C guest atom in an interstitial hole of the asymmetric 86° (8 -9 1 5)/(4 -3 -1 -15) grain boundary of A3 (hcp) Ru, number 35 of 84 candidate sites, most stable first, ranked by a machine-learned force field, solute areal density 0.97 nm⁻²
functional: r2SCAN
nearest-neighbor C-Ru distance (shortest): 1.97 Å
Bader charge on the carbon solute: -0.87 e
Voronoi cell volume of the C solute: 8.5 Å^3